Cu replacing Si at the (011) twin boundary in NiSi with the MnP structure, one solute atom per 0.66 nm²
functional: DFT (r2SCAN)
remark: not checked against measurements
impurity segregation energy at the most favourable site with respect to a substitutional lattice site in bulk NiSi (negative = exothermic): 0.10 eV